Calculated properties

low-density amorphous InGaZnO4 (5.53 g/cm³), O atom (bonded to 1 In, 1 Ga and 1 Zn; to 1 In, 1 Ga and 2 Zn without the defect; 1.64 Å from the defect) at interstitial H (charge +1; as a hydroxyl; nearest metals Ga at 2.5 Å, In at 2.7 Å, In at 2.7 Å, In at 2.8 Å and Zn at 3.1 Å) | DFT-r2SCAN (remark: not checked against measurements; a learned potential made the glass; without the cell's charged background, about 0.2 eV higher per unit of positive charge; with the core hole its sign may differ) | initial-state O 1s core-level shift (CLS) from the mean O binding energy in the defect-free film 0.42 eV | initial-state ΔBE(O 1s) vs. the same atom without the defect 0.23 eV